[PBEsol+SOC] CaLaSe2 (space group P4/mmm, No. 123): bulk modulus = 65 GPa
[MACE-MPA-0 (machine-learned potential)] TaV3Co4Ge4 (space group Pm, No. 6): heat of formation = -0.34 eV per atom